Formula & Space group & Theory & Result \\
\hline
Mo2C & P-3m1 & SG4 & volume 12.3 Å³ per atom \\
CoPtAl5 & Cm & HSE06 hybrid DFT & calculated E_g 0.00 eV \\